DFT results

Within DFT (LDA), Al_{Be} in chalcopyrite BeGeP₂ (1 in 8) (remark: doubtful: it includes the strain energy of another functional's geometry) is found to have a ΔE_sub of 0.5 eV.